8-formula-unit BaTiO3 perovskite supercell with 5 Zr substituted for Ti, one quasi-random structure, cell and atomic positions fully optimized; PBEsol (remark: not checked against measurements); excess energy over a mechanical mixture of 0.375 perovskite BaTiO3 and 0.625 perovskite BaZrO3: 37.1 meV per formula unit